Computed values

We ran HSE06 on interstitial H near the interface of amorphous HfO2 on amorphous SiO2 (3.4 Å into the amorphous SiO2 from interface 1, bonded to 1 O at charge +1, bonded to 1 Si at charge -1) (remark: one site in one model; this method missed its lab check) and found that its thermodynamic charge-state transition energy (+1/-1) measured from the valence band top of amorphous HfO2 is 3.68 eV, its (+1/-1) charge transition level below the CBM of amorphous HfO2 is 1.88 eV, its thermodynamic charge-state transition energy (+1/-1) measured from the valence band top of amorphous SiO2 is 4.47 eV and its (+1/-1) charge transition level below the CBM of amorphous SiO2 is 3.01 eV.

When N replacing O near the interface of an amorphous HfO2 layer on amorphous InGa3Zn2O8 (site with 2 Hf and 1 In neighbors in amorphous InGa3Zn2O8, 0.1 Å away from interface 1) is calculated with HSE06 (remark: one site in one model; the glass itself may hold the carrier; includes a wider rearrangement of the stack; not converged with the cell's size; this method missed its lab check), the thermodynamic charge-state transition energy (+4/+3) measured from the valence band top of amorphous HfO2 is 1.90 eV and the (+4/+3) charge transition level below the CBM of amorphous HfO2 is 3.65 eV.